Simulation summary

We ran r2SCAN meta-GGA on an O atom (neighbours Ga at 1.83 Å (which has 4 O), Zn at 1.91 Å (4 O), In at 2.13 Å (5 O); 3.3 Å from the defect) at an O vacancy holding one H (charge -1; as H on metal; the missing O was bonded to 1 Ga and 2 Zn; nearest metals Ga at 1.6 Å, Zn at 2.4 Å, Zn at 2.8 Å, Zn at 3.3 Å and Ga at 3.3 Å) in a-InGaZnO4 at a low density of 5.53 g/cm³ (remark: such values missed their lab check; a learned potential made the glass; metals trap two of the electrons, and in HSE06 such forms are almost never as stable as charge +1) and found that its quadrupole coupling C_Q of ¹⁷O is 3.57 MHz and its field-gradient asymmetry η is 0.80.

When an O atom (bonded to 3 Ga; 3.96 Å from the defect) at interstitial H (charge -1; as H on metal; nearest metals Ga at 1.6 Å, Ga at 2.0 Å, Ga at 2.7 Å, Ga at 2.8 Å and Ga at 3.2 Å) in Ga2O3 in the amorphous phase is calculated with HSE06 on r²SCAN geometries (remark: such values missed their lab check; a learned potential made the glass; usually not the lowest form at this charge), the quadrupole coupling C_Q of ¹⁷O is 4.98 MHz.

When an O atom (bonded to 3 In and 1 Zn; 3.56 Å from the defect) (the lower in coupling of 2 such) at an O vacancy (charge +2; the missing O was bonded to 3 In; nearest metals In at 2.4 Å, In at 2.6 Å, In at 2.9 Å, In at 2.9 Å and Zn at 3.2 Å) in amorphous 10:1:1 indium-gallium-zinc oxide is calculated with r2SCAN meta-GGA (remark: such values missed their lab check; a learned potential made the glass), the quadrupole coupling C_Q of ¹⁷O is -1.65 MHz and the field-gradient asymmetry η is 0.73.

When an O atom (bonded to 3 In; 2.83 Å from the defect) at an O vacancy (charge 0; the missing O was bonded to 4 In; nearest metals In at 2.2 Å, In at 2.2 Å, In at 2.4 Å, In at 2.4 Å and In at 3.1 Å) in amorphous 4:2:3 indium-gallium-zinc oxide is calculated with HSE06 on r²SCAN geometries (remark: such values missed their lab check; a learned potential made the glass), the quadrupole coupling C_Q of ¹⁷O is 5.37 MHz.